DFT results

At the AM05 level, rhombohedral Al₇N₃Sb₄ (R3) shows a directional harmonic mean hole mass ⟨1/mh*⟩⁻¹ of 0.859 m_e.

According to DFT (r2SCAN), monoclinic CaHfGeO₅ (C2/c) ((001) biaxial strain, ε = +2%) has a maximum first-shell Ca–neighbour separation r_max of 2.740 Å and a relative change in the (001) interplanar spacing of -1.455 %.

At the optB88-vdW level, trigonal La₃TeS₂ (P3̄m1) shows an electronic density of states near the Fermi level (within about 0.2 eV) of 0.612 states/eV per atom.

At the DFT (PBEsol) level, orthorhombic BaAs₂InS₄ (I222) (lattice fixed to that of BaAu₂InS₄) shows an electronic density of states near the Fermi level (within about 0.2 eV) of 0.234 states/eV per atom.

At the GW (G₀W₀@HSE06) level, rhombohedral CdCN₂ (R3̄m) ((0001) biaxial strain, ε = +1%) shows a theoretical min. direct gap of 4.202 eV.

At the DFT (r2SCAN) level, hexagonal TiVInC (P6̄m2) shows a lattice constant a of 3.080 Å, a unit-cell parameter c of 13.76 Å, a density ρ of 6.631 g/cm^3 and an average nearest-neighbour interatomic distance of 2.290 Å.

At the DFT (PBEsol) level, rhombohedral CaSnSe₂ (R3̄m) shows a conduction-band effective mass of 0.19 m_e.

According to DFT (r2SCAN), BeCuSn2As4 (I-42m) has a minimum optical phonon frequency ω_min at the Γ point (imaginary modes negative) of 75.57 cm^-1.

At the DFT (PBEsol) level, tetragonal CaY₂InN (P4/mmm) shows an atomic volume of 21.9 Å³/atom.

According to DFT (r2SCAN), MgSc2Hf (Cmmm) has a lattice constant a of 4.589 Å, a b-axis length of 4.591 Å, a unit-cell parameter c of 8.892 Å, a density ρ of 5.189 g/cm^3, an average nearest-neighbour interatomic distance of 3.174 Å and an average distance between Hf and its 12 nearest neighbours of 3.184 Å.

According to HSE12, brookite TiO₂ has a theoretical min. direct gap of 4.380 eV. In experiments on it, the band gap is 3.0 eV (brookite).

At the HISS level, orthorhombic La₂Ni₂Ga (Immm) shows a theoretical electronic band gap of 0.00 eV.

According to DFT (PBEsol), rhombohedral CsBiS₂ (R3̄m) (remark: without LO-TO splitting) has a highest-frequency Γ mode without LO–TO splitting of 248 cm^-1.

At the hybrid DFT (HSE06) level, tetragonal Ti₂NiSi₂ (P4/mbm) shows a compression modulus of 177 GPa.

According to DFT (PBEsol), trigonal GaInAsN (P3m1) has a compression modulus of 82 GPa.

According to hybrid DFT (HSE06), La6Pb3O2 (I4/mmm) has an electronic density of states near the Fermi level (within about 0.4 eV) of 0.416 states/eV per atom.